Simulation summary

SrPdTl2 [Cmcm], r2SCAN structure, axes a < c < b
functional: r²SCAN
resistivity–mean free path product for transport along a, constant-λ approximation: 13.3 ×10⁻¹⁶ Ω m²
ρλ along the b axis at constant λ: 19.1 ×10⁻¹⁶ Ω m²
(ρ₀λ)_c, constant mean free path: 16.4 ×10⁻¹⁶ Ω m²
ρ×λ figure of merit (constant mean free path, from the isotropic average of the conductivity tensor): 15.9 ×10⁻¹⁶ Ω m²

As4 Nb7 [C2/m, #12], r2SCAN structure, axes b < c < a
functional: r²SCAN
ρ×λ figure of merit (constant mean free path, from the isotropic average of the conductivity tensor): 22.3 ×10⁻¹⁶ Ω m²

AlB2-type MgB2 [P6/mmm]
functional: r2SCAN (VASP)
remark: not checked against measurements
resistivity–mean free path product for transport along a, constant-λ approximation: 8.63 ×10⁻¹⁶ Ω m²
(ρ₀λ)_c, constant mean free path: 11.0 ×10⁻¹⁶ Ω m²
direction-averaged ρ₀λ product (constant mean free path approximation): 9.31 ×10⁻¹⁶ Ω m²

alpha′-Ag3In [Pm-3m], r2SCAN structure
functional: r²SCAN
ρλ at constant λ: 9.11 ×10⁻¹⁶ Ω m²

orthorhombic platinum monosilicide [Pnma, #62]
functional: r²SCAN
remark: not checked against measurements; the phonons aren't converged; the lattice has imaginary phonons at 295 K in one or more functionals
resistivity–mean free path product for transport along a, constant-λ approximation: 15.3 ×10⁻¹⁶ Ω m²
ρλ along the b axis at constant λ: 17.2 ×10⁻¹⁶ Ω m²
(ρ₀λ)_c, constant mean free path: 18.7 ×10⁻¹⁶ Ω m²
direction-averaged ρ₀λ product (constant mean free path approximation): 16.9 ×10⁻¹⁶ Ω m²

Li1 Ni2 P2 [I4/mmm, #139], r2SCAN structure
functional: GGA-PBEsol
resistivity–mean free path product for transport along a, constant-λ approximation: 10.9 ×10⁻¹⁶ Ω m²
(ρ₀λ)_c, constant mean free path: 11.7 ×10⁻¹⁶ Ω m²
ρ×λ figure of merit (constant mean free path, from the isotropic average of the conductivity tensor): 11.2 ×10⁻¹⁶ Ω m²

C2 Cl5 La4 [Immm, #71], r2SCAN structure, axes a < b < c
functional: LAK
remark: without dispersion, so weakly bound layers or chains may lie too far apart
resistivity–mean free path product for transport along a, constant-λ approximation: 24.4 ×10⁻¹⁶ Ω m²
ρλ along the b axis at constant λ: 235 ×10⁻¹⁶ Ω m²
(ρ₀λ)_c, constant mean free path: 3900 ×10⁻¹⁶ Ω m²
ρ×λ figure of merit (constant mean free path, from the isotropic average of the conductivity tensor): 65.9 ×10⁻¹⁶ Ω m²

Au4 Ca1 Cd2 [I4/mmm, #139], r2SCAN structure
functional: r2SCAN+SOC
resistivity–mean free path product for transport along a, constant-λ approximation: 16.1 ×10⁻¹⁶ Ω m²
(ρ₀λ)_c, constant mean free path: 19.4 ×10⁻¹⁶ Ω m²
ρ×λ figure of merit (constant mean free path, from the isotropic average of the conductivity tensor): 17.1 ×10⁻¹⁶ Ω m²

La3 Pd4 Zn4 [Immm, #71], r2SCAN structure, axes a < b < c
functional: r²SCAN
resistivity–mean free path product for transport along a, constant-λ approximation: 12.9 ×10⁻¹⁶ Ω m²
ρλ along the b axis at constant λ: 19.0 ×10⁻¹⁶ Ω m²
(ρ₀λ)_c, constant mean free path: 25.6 ×10⁻¹⁶ Ω m²
ρ×λ figure of merit (constant mean free path, from the isotropic average of the conductivity tensor): 17.7 ×10⁻¹⁶ Ω m²

Cu4 La3 O2 P4 [I4/mmm, #139], r2SCAN structure
functional: LAK
resistivity–mean free path product for transport along a, constant-λ approximation: 24.7 ×10⁻¹⁶ Ω m²
(ρ₀λ)_c, constant mean free path: 143 ×10⁻¹⁶ Ω m²
ρ×λ figure of merit (constant mean free path, from the isotropic average of the conductivity tensor): 34.1 ×10⁻¹⁶ Ω m²

Sr4In2N [I41/amd], r2SCAN structure
functional: HSE06
resistivity–mean free path product for transport along a, constant-λ approximation: 30.7 ×10⁻¹⁶ Ω m²
(ρ₀λ)_c, constant mean free path: 159 ×10⁻¹⁶ Ω m²
ρ×λ figure of merit (constant mean free path, from the isotropic average of the conductivity tensor): 42.0 ×10⁻¹⁶ Ω m²

Ge2 N2 Sr3 [P2$_1$/m, #11], r2SCAN structure, axes b < a < c
functional: r2SCAN+SOC
ρ×λ figure of merit (constant mean free path, from the isotropic average of the conductivity tensor): 50.9 ×10⁻¹⁶ Ω m²

Ga1 Ni1 Zr1 [P$\bar{6}$2m, #189]
functional: LAK
remark: not checked against measurements; the lattice has imaginary phonons at 295 K in one or more functionals
resistivity–mean free path product for transport along a, constant-λ approximation: 316 ×10⁻¹⁶ Ω m²
(ρ₀λ)_c, constant mean free path: 8.97 ×10⁻¹⁶ Ω m²
direction-averaged ρ₀λ product (constant mean free path approximation): 25.5 ×10⁻¹⁶ Ω m²

LuNi4B [P6/mmm], r2SCAN structure
functional: HSE06
resistivity–mean free path product for transport along a, constant-λ approximation: 25.5 ×10⁻¹⁶ Ω m²
(ρ₀λ)_c, constant mean free path: 9.38 ×10⁻¹⁶ Ω m²
ρ×λ figure of merit (constant mean free path, from the isotropic average of the conductivity tensor): 16.2 ×10⁻¹⁶ Ω m²

ScNi2Ga [Fm-3m]
functional: GGA-PBEsol
remark: not checked against measurements
ρλ at constant λ: 8.64 ×10⁻¹⁶ Ω m²

Ge1 Lu1 Pd2 [Pnma, #62], r2SCAN structure, axes c < b < a
functional: HSE06
resistivity–mean free path product for transport along a, constant-λ approximation: 47.3 ×10⁻¹⁶ Ω m²
ρλ along the b axis at constant λ: 22.8 ×10⁻¹⁶ Ω m²
(ρ₀λ)_c, constant mean free path: 46.1 ×10⁻¹⁶ Ω m²
ρ×λ figure of merit (constant mean free path, from the isotropic average of the conductivity tensor): 34.6 ×10⁻¹⁶ Ω m²

hcp calcium metal, r2SCAN structure
functional: LAK
resistivity–mean free path product for transport along a, constant-λ approximation: 16.6 ×10⁻¹⁶ Ω m²
(ρ₀λ)_c, constant mean free path: 14.1 ×10⁻¹⁶ Ω m²
ρ×λ figure of merit (constant mean free path, from the isotropic average of the conductivity tensor): 15.7 ×10⁻¹⁶ Ω m²

L12 MgAg$_3$ [Pm$\bar{3}$m, #221]
functional: GGA-PBEsol
remark: not checked against measurements
ρλ at constant λ: 8.57 ×10⁻¹⁶ Ω m²

Ni12 P7 Y2 [P$\bar{6}$, #174], r2SCAN structure
functional: HSE06
resistivity–mean free path product for transport along a, constant-λ approximation: 51.4 ×10⁻¹⁶ Ω m²
(ρ₀λ)_c, constant mean free path: 12.9 ×10⁻¹⁶ Ω m²
ρ×λ figure of merit (constant mean free path, from the isotropic average of the conductivity tensor): 25.8 ×10⁻¹⁶ Ω m²

Ba1 Os4 Sb12 [Im$\bar{3}$, #204], r2SCAN structure
functional: GGA-PBEsol
ρλ at constant λ: 33.0 ×10⁻¹⁶ Ω m²

B2 Ir5 Sc2 Si1 [P4/mbm, #127], r2SCAN structure
functional: GGA-PBEsol
resistivity–mean free path product for transport along a, constant-λ approximation: 61.8 ×10⁻¹⁶ Ω m²
(ρ₀λ)_c, constant mean free path: 9.93 ×10⁻¹⁶ Ω m²
ρ×λ figure of merit (constant mean free path, from the isotropic average of the conductivity tensor): 22.5 ×10⁻¹⁶ Ω m²

Ti2Rh6B [Fm-3m], r2SCAN structure
functional: r2SCAN+SOC
ρλ at constant λ: 11.0 ×10⁻¹⁶ Ω m²

Heusler ScPt$_2$Sn, r2SCAN structure
functional: r2SCAN+SOC
remark: the lattice has imaginary phonons at 295 K in one or more functionals
ρλ at constant λ: 10.7 ×10⁻¹⁶ Ω m²

Ni11 Zr9 [I4/m, #87], r2SCAN structure
functional: LAK
resistivity–mean free path product for transport along a, constant-λ approximation: 26.3 ×10⁻¹⁶ Ω m²
(ρ₀λ)_c, constant mean free path: 25.5 ×10⁻¹⁶ Ω m²
ρ×λ figure of merit (constant mean free path, from the isotropic average of the conductivity tensor): 26.1 ×10⁻¹⁶ Ω m²